At the r2SCAN+rVV10 level, the reaction Al-O + CH3OH → Al-OCH3 + H-O of one molecule with one Al-O bond in amorphous phase of Al2O3 (at one 1.81 Å bond picked as typical, with the attacked Al bonded to 4 O, and the leaving O to 4 Al at angles of 105°, 106° and 109° to the bond) (remark: not checked against measurements; a learned potential made the glass; other bonds change too; the search is unsure in glasses with a metal; includes a lasting rearrangement of the glass) shows an energy of the molecule beside the bond before it reacts (relative to the free gas and the empty glass) of 3.59 eV.

At the rev-vdW-DF2 level, Cu(111) with adsorbed CCHCC shows a shortest bond from adsorbate C to surface Cu of 1.92 Å, a longest C-C bond length within the adsorbate of 1.42 Å and a C-H bond length within the adsorbate of 1.10 Å.

According to r2SCAN, C at the coincidence interface of Ir(111) with Ti-terminated TiN(111) (one solute atom per 1.02 nm², matched at 16:13 surface cells, rotated by 13.9°, TiN strained by 0.8% and 0.8%) (remark: not checked against measurements; an idealized interface, with no sites tried inside the TiN) has a segregation energy from an interstitial site in bulk Ir (negative if bound) (most stable site) of -2.23 eV.

At the ωB97X-D3(BJ) level, the gas-phase ligand exchange WH2Cp2 + Zn(C2H5)2 → WH(C2H5)Cp2 + ZnH(C2H5) shows a reaction entropy at 298 K and 1 bar of -21.1 J/(mol K) and a zero-point contribution to the reaction enthalpy of 0.4 kJ/mol.

At the r2SCAN+rVV10 level, a free-standing (10-10) film of 6 cation layers cut from wurtzite (P63mc) ZnO (2×1 cell, with 1 NH3 taken up on each face per 34 Å² cell) (remark: not checked against measurements; sensitive to the arrangement of H) shows a magnitude of the difference between its faces' vacuum levels of 0.03 eV and a change in ionisation energy from the bare film (from the bulk band edge, mean of both faces) of -2.19 eV.

According to RPBE//rev-vdW-DF2, SiCl3 adsorbed on Si-terminated TiSi(210) (axes b < c < a) (remark: the same calculation in rev-vdW-DF2 missed its lab check) has a formation energy (against HCl(g), SiH4(g) and H2(g)) of -2.63 eV.

At the r2SCAN level, a Zn atom (bonded to 5 O; 3.49 Å from the defect) at interstitial H (charge +1; as a hydroxyl; nearest metals Zn at 2.3 Å, In at 2.6 Å, In at 2.7 Å, In at 2.8 Å and In at 2.9 Å) in amorphous In-Ga-Zn oxide (In:Ga:Zn = 5:1:3) (remark: such values missed their lab check; a learned potential made the glass) shows a quadrupole coupling C_Q of ⁶⁷Zn of -10.6 MHz and a field-gradient asymmetry η of 0.74.

At the HSE06 (partly with r2SCAN force constants) + T-matrix and Boltzmann transport level, Gd on Al's site in wurtzite AlN (P63mc) (neutral, 1e20 defects/cm³) (remark: the same calculation in r2SCAN missed its lab check) shows a mean phonon-defect scattering rate from the force-constant change alone (2 THz) of 0.90 ns⁻¹, a mean phonon-defect scattering rate from the force-constant change alone (3 THz) of 6.0 ns⁻¹, a mean phonon-defect scattering rate from the force-constant change alone (4 THz) of 32 ns⁻¹, a mean phonon-defect scattering rate from the force-constant change alone (6 THz) of 210 ns⁻¹, a mean phonon-defect scattering rate from the force-constant change alone (8 THz) of 90 ns⁻¹ and a mean phonon-defect scattering rate from the force-constant change alone (12 THz) of 29 ns⁻¹.